Simulation summary

According to DFT (LDA), a Pt-for-Mg substitution in ilmenite-type MgGeO3 (1 in 8) has a net spin magnetic moment per cell of 1.999 μB and a max. atomic spin moment m_s of 1.262 μB.

According to v2-sregTM, a Ti-for-Al substitution (next to 1 Cl) in Al2Te2ClI (space group Cm, no. 8) (1 in 12) has a net spin magnetic moment per cell of 0.999 μB and a max. atomic spin moment m_s of 0.859 μB.

According to DFT-PBEsol, a neutral H vacancy in CeIrAlH2 (space group P63/mmc) (30-atom cell) (remark: doubtful) has a net spin magnetic moment per cell of 2.324 μB.

According to AK13, a Ti-for-Y substitution in Y3InO6 (space group R-3, no. 148) (1 in 12) has a net spin magnetic moment per cell of 0.999 μB and a max. atomic spin moment m_s of 0.940 μB.

According to DFT-PBEsol, a P-for-S substitution in Rb2AgTaS4 (space group P-1, no. 2) (1 in 16) (remark: doubtful: it relaxed to a cell whose proportions differ from the given one's by over 8%) has a net spin magnetic moment per cell of 1 μB and a max. atomic spin moment m_s of 0.340 μB.

At the PBEsol+SOC level, a neutral Ba vacancy (11-fold site) in Ba2SiS4 (space group Ama2) (28-atom cell) (remark: doubtful: the moment doesn't fit the electron count, so bands are partly filled on this k-mesh) shows a net spin magnetic moment per cell of 0.999 μB, a max. atomic spin moment m_s of 0.292 μB and a largest absolute orbital contribution to an atom's magnetic moment of 0.004 μB.

At the rVV10 level, the neutral I vacancy (next to 1 Bi, 8 I, 4 O and 4 Y) in YBiO2I2 (space group P4mm, no. 99) (24-atom cell) (remark: doubtful: the moment doesn't fit the electron count, so bands are partly filled on this k-mesh) shows a net spin magnetic moment per cell of 0.682 μB and a max. atomic spin moment m_s of 0.017 μB.

At the DFT-PBEsol level, neutral antisite In on the Ti sublattice in Hf2TiInN (space group P4/mmm, no. 123) (30-atom cell) (remark: doubtful: the moment doesn't fit the electron count, so bands are partly filled on this k-mesh) shows a net spin magnetic moment per cell of 1.236 μB and a max. atomic spin moment m_s of 0.148 μB.

At the HLE16 level, the neutral P vacancy (next to 4 In) in In3GaP3As (space group Amm2, no. 38) (32-atom cell) (remark: doubtful: the moment doesn't fit the electron count, so bands are partly filled on this k-mesh) shows a net spin magnetic moment per cell of 0.877 μB and a max. atomic spin moment m_s of 0.139 μB.

At the DFT-r2SCAN level, the neutral I vacancy (5-fold site) in vacancy-ordered double perovskite Rb2TeI6 (space group P4/mnc, no. 128) (36-atom cell) shows a net spin magnetic moment per cell of 1 μB and a max. atomic spin moment m_s of 0.395 μB.

At the DFT (LDA) level, the neutral Al vacancy (site 1 of 7) in Al7P3As4 (space group R3m, no. 160) (56-atom cell) (remark: doubtful: the moment doesn't fit the electron count, so bands are partly filled on this k-mesh) shows a net spin magnetic moment per cell of 1.22 μB and a max. atomic spin moment m_s of 0.548 μB.

According to DFT-r2SCAN, a neutral Ba vacancy in Ba2CuSi2O7 (space group C2/c) (24-atom cell) has a net spin magnetic moment per cell of 0.000 μB and a max. atomic spin moment m_s of 0.000 μB.

At the DFT-PBEsol level, a Re-for-In substitution in perovskite LaInO3 (1 in 8) shows a net spin magnetic moment per cell of 2 μB.

According to DFT-r2SCAN, a Te-for-S substitution in tavorite LiFeSO4F (space group P-1, no. 2) (1 in 4) (remark: doubtful: the moment doesn't fit the electron count, so bands are partly filled on this k-mesh) has a net spin magnetic moment per cell of 0.929 μB and a max. atomic spin moment m_s of 3.789 μB.

According to DFT-r2SCAN, a P-for-S substitution (site 2 of 3) in Cd3Zn2S5 (space group C2, no. 5) (10% P) (remark: doubtful) has a net spin magnetic moment per cell of 0.333 μB and a max. atomic spin moment m_s of 0.095 μB.

According to DFT-HSE06, a Ge-for-As substitution in Ga3AlP2As2 (space group P-4m2, no. 115) (1 in 8) (remark: doubtful) has a net spin magnetic moment per cell of 1 μB.

At the DFT-PBEsol level, the neutral Pm vacancy in A-type Pm2O3 (30-atom cell) (remark: 4f levels left out; 4f moments left out) shows a net spin magnetic moment per cell of 2.997 μB and a max. atomic spin moment m_s of 0.251 μB.

According to DFT-PBEsol, a neutral Au interstitial in RbAuI4O12 (space group P1, no. 1) (36-atom cell) (remark: doubtful: it relaxed to a cell whose proportions differ from the given one's by over 8%) has a net spin magnetic moment per cell of 1 μB and a max. atomic spin moment m_s of 0.450 μB.

According to DFT-PBEsol, W substituting for Mg in LiNbO3-type MgTiO3 (space group R3c) (1 in 8) has a net spin magnetic moment per cell of 2 μB.

At the DFT-r2SCAN level, a vanadium-for-Ti substitution in a sheet of TiBr2 (25% V) (remark: doubtful: the cells may be in different spin or electronic states, so their differences needn't come from the stated change) shows a net spin magnetic moment per cell of 3 μB and a max. atomic spin moment m_s of 2.443 μB.

According to WC, a P-for-C substitution (site 4 of 8) in TiSi3C4 (space group P3m1, no. 156) (12.5% P) (remark: doubtful) has a net spin magnetic moment per cell of 0.222 μB and a max. atomic spin moment m_s of 0.066 μB.

At the DFT (LDA) level, neutral antisite vanadium on the Bi sublattice (site 2 of 2) in Bi4V2O11 (space group P-1, no. 2) (34-atom cell) shows a net spin magnetic moment per cell of 2 μB and a max. atomic spin moment m_s of 1.912 μB.

According to DFT-PBEsol, a K-for-Sr substitution (8-fold site) in Sr3SiO5 (space group I4/mcm, no. 140) (1 in 12) has a net spin magnetic moment per cell of 1 μB and a max. atomic spin moment m_s of 0.268 μB.

According to DFT-PBEsol, a Hg-for-Al substitution (site 4 of 6) in Al6P3AsSb2 (space group P3m1, no. 156) (1 in 18) (remark: doubtful: the moment doesn't fit the electron count, so bands are partly filled on this k-mesh) has a net spin magnetic moment per cell of 0.640 μB and a max. atomic spin moment m_s of 0.044 μB.